Simulation summary

YCuIn2 [I4/mmm] by r2SCAN → perceptual lightness L* 83, a* (CIELAB colour) -1, b* coordinate in CIELAB colour space 1, chroma C* 2
Mn$_{2}$Ni$_{3}$Zn [P4/mmm, No. 123] by r2SCAN → perceptual lightness L* 75, a* (CIELAB colour) 1, b* coordinate in CIELAB colour space 7, chroma C* 7
Ta$_{2}$VB$_{6}$ [P6/mmm, No. 191] by r2SCAN → perceptual lightness L* 81, a* (CIELAB colour) 1, b* coordinate in CIELAB colour space 8, chroma C* 8
mooihoekite Cu$_{9}$Fe$_{9}$S$_{16}$ by r2SCAN → perceptual lightness L* 75, a* (CIELAB colour) -5, b* coordinate in CIELAB colour space 8, chroma C* 9
V$_{2}$MoB$_{6}$ [P6/mmm, No. 191] by r2SCAN → perceptual lightness L* 81, a* (CIELAB colour) 6, b* coordinate in CIELAB colour space 8, chroma C* 10
TaS$_{2}$ [R$\bar{3}$m, No. 166] by r²SCAN+rVV10 → perceptual lightness L* 72, a* (CIELAB colour) -4, b* coordinate in CIELAB colour space 27, chroma C* 27
TiAu$_{9}$ [C2/m, No. 12] by r2SCAN → perceptual lightness L* 87, a* (CIELAB colour) -2, b* coordinate in CIELAB colour space 6, chroma C* 6
Zr6MnRu5 [Immm] by r2SCAN → perceptual lightness L* 78, a* (CIELAB colour) 0.00, b* coordinate in CIELAB colour space 2, chroma C* 2
CoNi$_{2}$Ir [Pmm2, No. 25] by r2SCAN → perceptual lightness L* 87, a* (CIELAB colour) -1, b* coordinate in CIELAB colour space 2, chroma C* 2
Pd$_{8}$Si$_{2}$P [C2/m, No. 12] by r2SCAN → perceptual lightness L* 78, a* (CIELAB colour) -2, b* coordinate in CIELAB colour space 4, chroma C* 4
TiV$_{2}$Cu [P4mm, No. 99] by r2SCAN → perceptual lightness L* 80, a* (CIELAB colour) -1, b* coordinate in CIELAB colour space 3, chroma C* 3
Rh$_{2}$SiSb [Pmc2$_{1}$, No. 26] by r2SCAN → perceptual lightness L* 76, a* (CIELAB colour) -3, b* coordinate in CIELAB colour space 1, chroma C* 4
Ru$_{3}$PdAl$_{4}$ [Pmmm, No. 47] by r2SCAN → perceptual lightness L* 72, a* (CIELAB colour) 0.00, b* coordinate in CIELAB colour space -2, chroma C* 2
Pt$_{6}$ZnIn [P4/mmm, No. 123] by r2SCAN → perceptual lightness L* 86, a* (CIELAB colour) -7, b* coordinate in CIELAB colour space 6, chroma C* 9
BaOsH9 [P63/mmc] by r2SCAN → perceptual lightness L* 53, a* (CIELAB colour) -1, b* coordinate in CIELAB colour space 6, chroma C* 6
La$_{8}$GeAs$_{3}$Se$_{4}$ [R$\bar{3}$m, No. 166] by r²SCAN+rVV10 → perceptual lightness L* 58, a* (CIELAB colour) -4, b* coordinate in CIELAB colour space -6, chroma C* 7
Y$_{2}$Ni$_{3}$Cu [P6$_{3}$/mmc, No. 194] by r2SCAN → perceptual lightness L* 83, a* (CIELAB colour) 1, b* coordinate in CIELAB colour space 3, chroma C* 3
Ag5Zn [Cm] by r2SCAN → perceptual lightness L* 96, a* (CIELAB colour) -1, b* coordinate in CIELAB colour space 2, chroma C* 2
Y$_{6}$PTe$_{3}$Se$_{2}$ [C2/m, No. 12] by r²SCAN+rVV10 → perceptual lightness L* 60, a* (CIELAB colour) 9, b* coordinate in CIELAB colour space 14, chroma C* 17
HfTi$_{3}$Al$_{3}$ [P6$_{3}$/m, No. 176] by r2SCAN → perceptual lightness L* 78, a* (CIELAB colour) 1, b* coordinate in CIELAB colour space -2, chroma C* 2
LaAl$_{4}$ [I4/mmm, No. 139] by r2SCAN → perceptual lightness L* 81, a* (CIELAB colour) 4, b* coordinate in CIELAB colour space -4, chroma C* 6
Hf2Zn2C [R-3m] by r2SCAN → perceptual lightness L* 84, a* (CIELAB colour) 1, b* coordinate in CIELAB colour space 6, chroma C* 6
PdAlTe2 [R3m] by r²SCAN+rVV10 → perceptual lightness L* 55, a* (CIELAB colour) 5, b* coordinate in CIELAB colour space -12, chroma C* 13
LaYPdAg [Amm2, No. 38] by r2SCAN → perceptual lightness L* 75, a* (CIELAB colour) 0.00, b* coordinate in CIELAB colour space 5, chroma C* 5
Nb2GaB [P63/mmc] by r2SCAN → perceptual lightness L* 74, a* (CIELAB colour) 1, b* coordinate in CIELAB colour space -2, chroma C* 2
MgGa2Al3 [C2/m] by r2SCAN → perceptual lightness L* 95, a* (CIELAB colour) 0.00, b* coordinate in CIELAB colour space 0.00, chroma C* 0.00
TaVMn$_{2}$ [P4/mmm, No. 123] by r2SCAN → perceptual lightness L* 83, a* (CIELAB colour) 1, b* coordinate in CIELAB colour space 0.00, chroma C* 1
LaInSnGe [Pmmm, No. 47] by r2SCAN → perceptual lightness L* 86, a* (CIELAB colour) 2, b* coordinate in CIELAB colour space 4, chroma C* 4
Ca2PdAl3 [P63/mmc] by r2SCAN → perceptual lightness L* 79, a* (CIELAB colour) 1, b* coordinate in CIELAB colour space -2, chroma C* 2
Y$_{4}$GeSbTe$_{2}$ [P2/m, No. 10] by r²SCAN+rVV10 → perceptual lightness L* 67, a* (CIELAB colour) -1, b* coordinate in CIELAB colour space 5, chroma C* 5
Y$_{5}$MgAu$_{4}$ [P4/mmm, No. 123] by r2SCAN → perceptual lightness L* 73, a* (CIELAB colour) 4, b* coordinate in CIELAB colour space 7, chroma C* 8
MgZn [Pnma, No. 62] by r2SCAN → perceptual lightness L* 92, a* (CIELAB colour) -1, b* coordinate in CIELAB colour space -1, chroma C* 2